crystal; symmetry; method; remark; result
PbLuF5 (lead lutetium fluoride); C2/c; r²SCAN + SOC; -; "spin splitting of the valence band 0.00 meV; α (VB spin splitting) 0.00 eV Å; conduction-electron spin splitting 0.00 meV; conduction-band spin-splitting coefficient α 0.00 eV Å"
VS2 (vanadium sulfide); R3m; r²SCAN+rVV10; -; "number of electrons in occupied 3d states per V atom 3.8; occupied V 3d band centre relative to the VBM -2.75 eV; number of electrons in occupied 3p states per S atom 4.4; occupied S 3p band centre relative to the VBM -3.36 eV"
NdRh2Si2 (neodymium rhodium silicide); I4/mmm; r2SCAN; 4f levels left out; calculated energy band gap 0.00 eV
Tl2CrU2S6; C2/m; r²SCAN+rVV10; -; "Cr-projected spin moment magnitude from a calculation with spin-orbit coupling 3.02 μB; U-projected spin moment magnitude from a calculation with spin-orbit coupling 1.99 μB; total spin moment (SOC included) 7.74 μB per formula unit"
SrCaCuO2Br2; I4mm; r²SCAN+U+rVV10; -; calculated energy band gap 1.33 eV
Cs2NiCo3F12 (cesium nickel cobalt fluoride); C2/m; r²SCAN+U; -; ρ 4.40 g/cm³
CrAs (chromium arsenide); P63/mmc; r2SCAN; -; "unscreened plasma energy of the conduction electrons 3.05 eV; lowest unscreened intraband plasma energy over electric-field directions 2.75 eV; energy of the lowest-lying plasmon 20.15 eV; percentage of solar radiation absorbed by an opaque slab 54 %; VLT (10 nm film) 30 %; width of the hyperbolic region 0.00 eV"
Ag5Cl8; C2/m; r²SCAN+rVV10; -; cell volume per atom 23.3 Å³ per atom